{"formula": "AmF2O2Rb", "sg": "R-3m", "xc": "HSE12s", "remark": "doubtful: the run may have ended in a false, metastable or unconverged electronic or spin state", "largest on-site spin moment [μ_B]": 3.616}